Simulation summary

amorphous InGaZnO4 (cooled at 3 K/ps), O atom (bonded to 2 In and 1 Ga; 3.67 Å from the defect) at interstitial H (charge +1; as a hydroxyl; nearest metals Zn at 2.6 Å, Ga at 2.6 Å, Zn at 2.7 Å, In at 2.8 Å and In at 3.2 Å) by DFT (r2SCAN) (remark: not checked against measurements; a learned potential made the glass; includes a lasting rearrangement of the glass; without the cell's charged background, about 0.2 eV higher per unit of positive charge; with the core hole its sign may differ) -> initial-state O 1s core-level binding energy shift relative to the O average in the defect-free film -0.42 eV, initial-state oxygen 1s core-electron binding energy minus that of the same atom without the defect 0.04 eV